Simulation summary

We ran rev-vdW-DF2 with HSE06 band edges on the point defect Sb_Mg in normal spinel MgAl2O4 (chemical potentials referenced to the elemental phases) (remark: not checked against measurements) and found that its formation energy with Fermi level in mid gap is 6.44 eV and its most stable charge with Fermi level in mid gap is 1 e. When Ag in place of one Al atom in the top plane of the Al-terminated NiAl(100) surface is calculated with RPBE on rescaled rev-vdW-DF2 geometries (remark: the same calculation in rev-vdW-DF2 missed its lab check on pure metals), the segregation energy (from the like site 5.7 Å deep, negative if this site is favored) is -1.75 eV. We ran transition-state theory on rev-vdW-DF2//r2SCAN+rVV10 on the etch step (*O)3SiF + HF(g) → (*O)2SiF2 + *OH (HF breaking the Si-O back bond; biaxially strained by +2%) on α-cristobalite SiO2(101) with 4.9 single silanols per nm² (1.70 nm² cell) (remark: r2SCAN+rVV10 missed its lab check on barriers; a higher saddle may lie on the way) and found that its log10 of the rate of crossing the barrier in s⁻¹ (from the gas at 1 Torr, per free site, 250 °C) is -5.0, its log10 of the rate of crossing the barrier in s⁻¹ (from the gas at 1 Torr, per free site, 600 °C) is -2.0, its log10 of the rate constant of crossing the barrier in s⁻¹ (from the adsorbed state, 25 °C) is -11.0, its log10 of the rate constant of crossing the barrier in s⁻¹ (from the adsorbed state, 250 °C) is -0.9 and its log10 of the rate constant of crossing the barrier in s⁻¹ (from the adsorbed state, 600 °C) is 4.5. We ran r2SCAN+rVV10//rev-vdW-DF2 on the H-transfer step from adsorbed NH2NH to the Rh(100) surface, NH2NH* → NHNH* + H* (remark: not checked against measurements) and found that its reaction energy (each species adsorbed separately) is -0.84 eV. We ran r2SCAN+rVV10 on the band of the rock of NH2 bonded to Si (mixed with the bend of NH bonded to two Si; the lower in wavenumber of 2 such; one mode per cell) at the reacting site before the step N-MoF5* + N2H4 → N-MoF4(NHNH2)* + HF (earlier: MoF6 binds at N-H and loses F as HF; one surface proton had also moved) on β-Si3N4(0001) with 6.0 NH2 and 6.0 NH per nm² (1.5 nm² cell) (remark: such values missed their lab check in r2SCAN+rVV10) and found that its harmonic wavenumber is 811 cm-1. When a Ga atom (with a share of the trapped electrons; neighbours O at 1.89 and 1.95 Å; H at 1.62 Å; nearest metal In at 2.61 Å; 1.59 Å from the defect) at an O vacancy with one H 2.6 Å away (charge -1; as H on metal; the missing O was bonded to 1 In, 1 Ga and 1 Zn; the metals nearest to the vacant site are In at 1.5 Å, Ga at 1.6 Å, Ga at 2.6 Å, Ga at 3.5 Å and Ga at 3.6 Å) in am-InGaZnO4 is calculated with DFT (r2SCAN) (remark: a learned potential made the glass; the structure isn't a minimum in HSE06; metals trap two of the electrons, and in HSE06 such forms are almost never as stable as charge +1), the gain of s electrons in the atom's sphere (relative to the same atom without the defect) is 0.14. We ran PBEsol on rescaled r2SCAN geometries on F trapped at a vacancy of Pt in PtAl2 (Fm-3m) (F next to 2 Al) (remark: not checked against measurements; the lowest interstitial has a host atom off its site, which may take a high barrier to reach; in the undisturbed crystal it would dissolve less, bind to vacancies more strongly and perhaps move faster) and found that its binding energy of interstitial F to the vacancy (positive if they attract, without zero-point energy) is 1.57 eV and its binding energy of interstitial F to the vacancy (positive if they attract, with zero-point energy from r2SCAN) is 1.57 eV. When an O atom (bonded to 2 In and 1 Ga at 1.78 to 2.22 Å) in indium gallium oxide (amorphous, 1 In per 2 Ga) (melt-quench model no. 8, without defects) is calculated with LAK on r2SCAN geometries (remark: such values missed their lab check; a learned potential made the glass), the quadrupole coupling C_Q of ¹⁷O is 5.32 MHz.